Formula & Space group & Theory & Average volume per atom [Å³ per atom] \\
\hline
FePt4Ni3 & P4mm & GGA-PBEsol & 13.0 \\
Mo3 Nb1 Ta1 & No. 160 & PET-OMat-S (machine-learned potential) & 16.7 \\
ordered Mg$_{0.5}$Zn$_{0.5}$O & No. 187 & WC & 11.2 \\
tin monocarbide & No. 156 & rVV10 & 17.5 \\